DFT results

* RbCeGeS4 (space group No. 11): r2SCAN+rVV10 shifted to the HSE06 gap refractive index n for 589 nm light polarised at 28° to the c axis 2.05, index of refraction along b at a wavelength of 589 nm 2.09, index of refraction at 589 nm along a principal axis tilted 10° from a 2.13
* NaLi2CeI6 (space group No. 146): r2SCAN+U shifted to the HSE06 gap RI at 589 nm (polarization ⊥ c) 1.89, n (E ∥ c, λ = 589 nm) 1.88
* C13H11N3O2 (space group Cc): r2SCAN+rVV10 shifted to the HSE06 gap refractive index n for 589 nm light polarised at 28° to the c axis 1.58, index of refraction along b at a wavelength of 589 nm 3.15, index of refraction at 589 nm along a principal axis tilted 21° from a 3.72
* Na2CeN2 (space group P-3m1): r2SCAN+rVV10 shifted to the HSE06 gap RI at 589 nm (polarization ⊥ c) 2.89, n (E ∥ c, λ = 589 nm) 2.51
* SrBi2OsO8 (space group Cmmm): r2SCAN shifted to the HSE06 gap with spin–orbit coupling refractive index n_a at 589 nm 0.94, index of refraction along b at a wavelength of 589 nm 2.31, n (E ∥ c, λ = 589 nm) 2.78
* ZnIrSbO6 (space group No. 102): r2SCAN shifted to the HSE06 gap RI at 589 nm (polarization ⊥ c) 3.61, n (E ∥ c, λ = 589 nm) 3.63
* Na2MgHfS4 (space group No. 10): r2SCAN shifted to the HSE06 gap refractive index n for 589 nm light polarised at 34° to the c axis 2.32, index of refraction at 589 nm along a principal axis tilted 16° from a 2.53, index of refraction along b at a wavelength of 589 nm 2.62
* C11H15BO3 (space group P-1): r2SCAN+rVV10 shifted to the HSE06 gap refractive index n for 589 nm light polarised at 44° to the c axis 1.52, index of refraction at 589 nm along a principal axis tilted 35° from a 1.77, refractive index n for 589 nm light polarised at 47° to the c axis 1.93
* CoPTe (space group Pca21): r2SCAN shifted to the HSE06 gap refractive index n_a at 589 nm 5.85, index of refraction along b at a wavelength of 589 nm 6.15, n (E ∥ c, λ = 589 nm) 5.82
* CsBiBe2Cl8 (space group No. 148): r2SCAN+rVV10 shifted to the HSE06 gap RI at 589 nm (polarization ⊥ c) 1.91, n (E ∥ c, λ = 589 nm) 1.93
* BaZnTeO5 (space group No. 15): r2SCAN shifted to the HSE06 gap refractive index n for 589 nm light polarised at 22° to the c axis 1.89, index of refraction along b at a wavelength of 589 nm 1.94, index of refraction at 589 nm along a principal axis tilted 44° from a 1.95
* InV(BF4)F2 (space group No. 1): r2SCAN+U+rVV10 shifted to the HSE06 gap refractive index n for 589 nm light polarised at 21° to the c axis 1.59, index of refraction at 48° to the b-axis for a wavelength of 589 nm 1.61, index of refraction at 589 nm along a principal axis tilted 20° from a 1.62